Simulation summary

crystal  symmetry  system  functional  remark  result
K3Ta4N8  P-4  (111) surface  r2SCAN  -  surface energy σ 1.14 J m⁻²
Hf<sub>3</sub>Ba<sub>3</sub>RbO<sub>8</sub>F<sub>3</sub>  P4/nmm, tetragonal  -  r²SCAN+rVV10  -  enthalpy of formation -3.75 eV atom⁻¹
Al<sub>4</sub>ZnP<sub>2</sub>Se<sub>4</sub>  C222, orthorhombic  -  r2SCAN  -  enthalpy of formation -0.90 eV atom⁻¹
V<sub>3</sub>HfO<sub>9</sub>  Cc, monoclinic  -  r²SCAN+U  -  volume 16.8 Å³/atom
Cr<sub>8</sub>K<sub>5</sub>S<sub>16</sub>  R-3m, rhombohedral  -  r2SCAN  -  shear modulus 16 GPa; Young modulus 40 GPa
Hf<sub>3</sub>Lu<sub>2</sub>N<sub>6</sub>  C2/m, monoclinic  -  r2SCAN  -  enthalpy of formation -1.92 eV atom⁻¹
In<sub>15</sub>BeAs<sub>15</sub>Se  R3m, rhombohedral  -  HSEsol  -  volume 26.9 Å³/atom
BiCu<sub>6</sub>Ca<sub>6</sub>SbP<sub>4</sub>  P-6, hexagonal  -  r²SCANh  -  volume 20.3 Å³/atom
MgYLaTeSe<sub>3</sub>  Pnma, orthorhombic  magnesium-site lithium (Li<sub>Mg</sub>)  r²SCAN, against HSE06's band edges  -  donor level below the CBM 2.33 eV; acceptor level above the VBM 0.20 eV; distance of the deepest charge transition level from the closer band edge 0.20 eV; defect emission peak energy 1.70 eV; classical barrier for nonradiative carrier capture 1.38 eV
HfFeSn  F-43m  interstitial H  r2SCAN  in a cell of 12 atoms  binding energy of a single interstitial H atom 0.09 eV; relaxation volume of one H interstitial 0.5 Å^3
Ga<sub>18</sub>Mg<sub>11</sub>S<sub>36</sub>  P1, triclinic  -  r2SCAN  -  calculated density 2.93 g cm⁻³; energy relative to competing phases 51 meV/atom; cohesive energy 3.78 eV atom⁻¹
CuN<sub>2</sub>AsF<sub>6</sub>  P2<sub>1</sub>2<sub>1</sub>2<sub>1</sub>, orthorhombic  -  r²SCAN+rVV10  -  magnetization M 0.00 μB/atom
Ga<sub>2</sub>Cr<sub>4</sub>VGe<sub>2</sub>C<sub>3</sub>  R3m, rhombohedral  -  LDA  -  K<sub>0</sub> 195 GPa
BiLuNa<sub>2</sub>Te<sub>4</sub>  Imma, orthorhombic  (001)-oriented surface  r²SCAN+rVV10  -  surface energy σ 0.42 J m⁻²
Ba8Bi8AtCl39  P1  -  HSEsol  -  calculated band gap E<sub>g</sub> 3.17 eV
ReRuP  Pnma  -  r2SCAN  -  magnetization M 0.00 μB/atom
Al<sub>7</sub>Hf<sub>4</sub>Sc<sub>9</sub>C<sub>16</sub>  R3m, rhombohedral  -  r2SCAN  -  shear modulus 123 GPa; Young modulus 299 GPa
BeMgSe<sub>2</sub>  Pna2<sub>1</sub>, orthorhombic  (010)-oriented surface  r²SCAN+rVV10  -  surface energy σ 0.56 J m⁻²
Ti<sub>9</sub>GeS<sub>16</sub>  P-3m1, trigonal  -  r2SCAN  -  Wulff-averaged surface energy 0.18 J m⁻²; area fraction of the dominant facet family in the Wulff shape 70 %; equilibrium crystal shape (ECS) flatness 5.78; elongation of the Wulff shape 1; sphericity of the Wulff shape 0.58; formation energy of a 5 nm nanoparticle -1.426 eV atom⁻¹
Al<sub>2</sub>PtRhNi<sub>2</sub>NaRbSi<sub>2</sub>  Pmm2, orthorhombic  -  r²SCAN+rVV10  -  volume 18.3 Å³/atom
Mo<sub>6</sub>Li<sub>3</sub>NaSe<sub>6</sub>S<sub>2</sub>  R3, rhombohedral  -  r²SCAN+rVV10  -  calculated density 5.74 g cm⁻³; energy relative to competing phases 15 meV/atom; cohesive energy 4.49 eV atom⁻¹
Sc<sub>2</sub>NiMgTe<sub>4</sub>  Fd-3m, cubic  -  r²SCAN+rVV10  -  K<sub>0</sub> 51 GPa
InLaSb  P4/nmm, tetragonal  -  a learned potential, on slabs that it relaxed and DFT didn't  -  mean surface energy γ of the equilibrium morphology (slabs relaxed by ML force field, not by DFT) 0.58 J m⁻²; area fraction of the dominant facet family in the Wulff shape (MLIP-relaxed slabs, no DFT relaxation) 53 %; flatness of the Wulff construction from slabs optimized with a machine-learned interatomic potential and not with DFT 1.31; elongation of the equilibrium crystal shape from slabs relaxed with a machine-learned potential rather than DFT 1; Wulff shape sphericity (MLIP-relaxed slabs, no DFT relaxation) 0.83
Nb7C6  R-3m  dilute O solute  r2SCAN  -  enthalpy of solution of O substituting for C -3.18 eV; C-site substitutional solution enthalpy of O at solute saturation 0.37 eV; volume change per O atom substituting for C 1.4 Å^3